Computed values

With GGA-PBEsol, we obtain for TaVRu₂ in P4/mmm a unit-cell parameter a of 2.925 angstrom, a cell parameter along the c axis of 6.691 angstrom, a mass per unit volume of 12.59 g/cc, a mean nearest-neighbor separation of 2.600 angstrom and a min. internuclear distance of 2.535 angstrom.

Calculations on As replacing Si in diplatinum silicide (Pt₂Si) in I4/mmm (1 in 8) with GGA-PBEsol yield a unit-cell parameter a of 3.917 angstrom, a cell parameter along the c axis of 6.071 angstrom, a ⟨d⟩ from the doped site to its 8 NNs of 2.530 angstrom and a ΔV/V (per-atom volumes) of 1.454 %.

With GGA-PBEsol, we obtain for Rb replacing Cs in Cs₂LiIrC₆N₆ in Fm3̄m (1 in 4) a unit-cell parameter a of 10.68 angstrom, a ⟨d⟩ from the doped site to its 24 NNs of 3.817 angstrom and a ΔV/V (per-atom volumes) of -0.187 %.

With GGA-PBEsol, we obtain for In₅As₄Sb in I4̄m2 a unit-cell parameter a of 4.366 angstrom and a cell parameter along the c axis of 30.69 angstrom.